Calculated properties

Calculations on Cs5AuSn4 (space group I-4, tetragonal) with r²SCAN yield a theoretical band-gap energy of 0.92 eV.

With HSE, we obtain for Y4Zr4O5N4I6 (space group Immm, orthorhombic) a theoretical band-gap energy of 2.29 eV.

Calculations on CaHg3As6O18Br2 (space group P-1) with HSE yield a theoretical band-gap energy of 2.18 eV.

With HSE, we obtain for Au3B7O13Cl (space group F-43c, cubic) a theoretical band-gap energy of 2.13 eV.

Calculations on Be3SiO4 (space group C222, orthorhombic) with r²SCAN yield a theoretical band-gap energy of 2.17 eV.

With HSE, we obtain for Ac2Ni3O9 (space group I23, cubic) a theoretical band-gap energy of 2.17 eV.

Calculations on Fe2GaVO6 (space group P1) with r2SCAN+U yield a theoretical band-gap energy of 1.27 eV.

With r²SCAN, we obtain for MnFe2 (space group I4/mmm, tetragonal) a theoretical band-gap energy of 0.00 eV.

Calculations on AuAl (space group Pnma) (no spin) with r²SCAN yield a theoretical band-gap energy of 0.00 eV. In the lab, AuAl (phase not stated) shows a band gap of 0 eV (metallic, no gap).

With r2SCAN+U, we obtain for NiCoIr2O6 (space group Pmn2_1, orthorhombic) a theoretical band-gap energy of 0.00 eV.

With r2SCAN+rVV10, we obtain for FeTe4 (space group Cmcm, orthorhombic) a theoretical band-gap energy of 0.00 eV.

With r2SCAN+U, we obtain for AlVBO4 (space group P4_122, tetragonal) a theoretical band-gap energy of 2.79 eV.

Calculations on ordered ZnTe0.5Se0.5 (space group I-42d, tetragonal) with G0W0 with spin-orbit coupling yield a theoretical band-gap energy of 2.38 eV. When ZnTe0.5Se0.5 (alloy, F-43m) is measured, the band gap is 2.12 eV.

With HSE, we obtain for Ca2TiTcO6 (space group P21/c) a theoretical band-gap energy of 2.09 eV.

Calculations on MgAl2SbAsSe4 (space group R-3m, rhombohedral) with G0W0 with spin-orbit coupling yield a theoretical band-gap energy of 0.46 eV.

With HSE, we obtain for FeMoSi2N4F2 (space group Cm, monoclinic) a theoretical band-gap energy of 0.70 eV.